Simulation summary

## Rb2GdTbS4 in P-3m1
r2SCAN+rVV10 results
mean electron effective mass: 0.64 m_e

## barium magnesium orthosilicate in P63
r²SCAN results
mean electron effective mass: 0.49 m_e

## Ba2Sr3CaS6 in C2/m
r2SCAN+rVV10 results
mean electron effective mass: 0.44 m_e

## K3Ce3US8 in R-3m
r2SCAN+rVV10 results
mean electron effective mass: 7.00 m_e

## Ba2CeAg2Se5 in C2/m
r2SCAN+rVV10 results
mean electron effective mass: 18.00 m_e

## NH4RbSO4 in Pnma
r²SCAN results
mean electron effective mass: 0.50 m_e

## Li3CoMn2O6 in C2
r2SCAN+U results
mean electron effective mass: 10.00 m_e

## Rb2NaCaCl5 in Cmcm
r2SCAN+rVV10 results
mean electron effective mass: 0.54 m_e

## TlWBr3Cl3 in Cm
r2SCAN+U+rVV10 results
mean electron effective mass: 1.50 m_e

## lanthanum oxytelluride in I4/mmm
r²SCAN results
mean electron effective mass: 1.80 m_e

## HoIrF7 in P21
r²SCAN results
mean electron effective mass: 37.00 m_e

## RbCuPdSe5 in P21/m
r²SCAN results
mean electron effective mass: 1.50 m_e